| Crystal | Space group | Theory | Bulk modulus [GPa] |
|---|---|---|---|
| BaEr2NiO5 | Immm | r2SCAN+U | 152 |
| tetragonal TaZrN | P4/nmm | DFT-r2SCAN | 225 |
| monoclinic VGaO3 | P2_1/m | r2SCAN+U | 113 |
| orthorhombic Pt4Mg4La3 | Immm | DFT-r2SCAN | 76 |
| tetragonal ordered Mg0.5Hg0.5SiAs2 | I-4 | DFT-r2SCAN | 67 |
| tetragonal Au2CuPd | P4/mmm | DFT-r2SCAN | 164 |
| cubic Sc2MnS4 | Fd-3m | DFT-r2SCAN | 76 |
| monoclinic Sn3Ni2Ca3 | C2/m | DFT-r2SCAN | 50 |